Task: estimate the B3LYP-D4/C-PCM result for the second transition state in the aqueous oxidation of the Si-Sb bond of SiH2(OH)-SbH2 (a cluster model of antimony-doped silicon) by H2O2 with HCl (3 further explicit waters, etchant at 1 mol/L, its parts already together, multistep oxidation; at this point: Sb-O forms, Si-Sb breaks, O-O breaks and 3 H transfers).
Answer: length of the Si–Sb bond to the leaving group 2.703 Å and imaginary frequency (absolute value) 548 1/cm